Calculated properties

Q: What does r²SCAN give for Ac₂Cu₂O₂SeS (Imma)?
A: The electron effective mass is 0.33 mₑ.

Task: estimate the SG4 result for a VWTaC₃(112̄0) slab (P3m1) (6.1 Å thick layer).
Answer: electronic DOS in a window of about ±0.2 eV centered on the Fermi energy 0.487 states/eV per atom

Task: estimate the PBEsol+D3 result for Na₂TeI₆ (R3̄).
Answer: E_form -1.1 eV atom⁻¹

Task: estimate the SCAN result for a neutral Ge-on-Mo antisite in WMoGeSi3 (P4mm) (24-atom cell, from the pure elements) (remark: doubtful: it includes the strain energy of another functional's geometry).
Answer: defect formation energy 5.8 eV

Task: estimate the PBEsol result for Pb on the Mn site in B2 NiMn (substitution level 1/16).
Answer: electronic DOS in a window of about ±0.4 eV centered on the Fermi energy 0.812 states/eV per atom, electron spin polarization in an energy window around EF -37.61 %, net spin magnetization integrated over the cell 63.91 μB and max. atomic spin moment ms 3.482 μB

Task: estimate the r²SCAN result for CrFe₈Ge₃ (C2) (dopants on mutually distant sites) (remark: doubtful: it includes the strain energy of another functional's geometry).
Answer: pair binding energy (negative = bound) 0.092 eV

Task: estimate the HSE12s result for a gallium diiodide(100) slab (C2) (20.6 Å thick layer).
Answer: ionization energy 7.0 eV

Q: What does PBEsol give for an InAl₄PSb₄(100) slab (I4̄) (9.6 Å thick layer)?
A: The calculated E_gap is 0.7 eV.

Q: What does r²SCAN give for In substituting for Nb in rhombohedral KNbO3 (R3m) (1 in 7) (remark: doubtful)?
A: The net spin magnetization integrated over the cell is 2 μB.

Q: What does r²SCAN+rVV10 give for LaPtSbO6 (P312) (remark: doubtful)?
A: The direction-averaged hole mass mh (harmonic mean) is 2.153 mₑ.

Q: What does PBEsol give for LiBaBiI₃Cl₃ (P1)?
A: The bulk modulus B0 is 21 GPa.

Q: What does HSE06 give for a CaCo₄In₆(001) slab (I4̄2m) (14.3 Å thick layer)?
A: The electronic DOS in a window of about ±0.2 eV centered on the Fermi energy is 0.316 states/eV per atom, the electron spin polarization in an energy window around EF is 5.80 % and the max. atomic spin moment ms is 1.971 μB.